DFT results

We ran r²SCAN on ScZrFeRh (space group P4mm) and found that its plasma frequency ω_p is 3.42 eV, its root mean square (RMS) electron velocity on the Fermi surface is 5.03 ×10⁵ m/s, its figure of merit ρ_0λ is 22.4 ×10⁻¹⁶ Ω m², its smallest principal plasma frequency is 3.33 eV, its largest principal value of ω_p is 3.60 eV and its resistivity × MFP along the best axis is 22.0 ×10⁻¹⁶ Ω m².